Computed values

- Ru2GeGa in P4/mmm: r2SCAN formation energy from the elements -0.3 eV per atom
- CsZnTlCl4 in I4mm: HSE06 formation energy from the elements -1.5 eV per atom